DFT results

r2SCAN0 gives LuGaO3 (P63cm) a heat of formation of -3.0 eV atom⁻¹.

r2SCAN+rVV10 predicts that Si5O(PO4)6 (R-3) has a heat of formation of -2.6 eV atom⁻¹.